{"formula": "KAu(IO3)4", "sg": "C2", "xc": "r2SCAN + spin-orbit coupling", "valence-band spin splitting Δ_v [meV]": 28, "conduction-band spin splitting [meV]": 12, "spin-splitting coefficient α_CB [eV Å]": 0.10}
{"formula": "Y₂MgPd₂", "sg": "P4/mbm, tetragonal", "xc": "r²SCAN", "real part of the dielectric function at 633 nm": -5.3, "imaginary part of the dielectric function at 633 nm": 12}
{"formula": "RbAgHfF₆", "sg": "P-31c, trigonal", "xc": "r2SCAN shifted to the HSE06 gap", "n_∞": 1.43, "ε_inf": 2.06, "n(589 nm)": 1.44, "birefringence Δn at long wavelengths": 0.015, "optical anisotropy Δn (589 nm)": 0.016, "ν_d": 80}
{"formula": "GdRuCu", "sg": "Imma, orthorhombic", "xc": "r²SCAN", "Im ε_inter at ħω = 3 eV": 17, "Im ε_inter at ħω = 5 eV": 8.4}